TaRhPt2 in #123; HSE; calculated bandgap 0.00 eV
ZnBiBr in #63; HSE06+D3(BJ); calculated bandgap 0.48 eV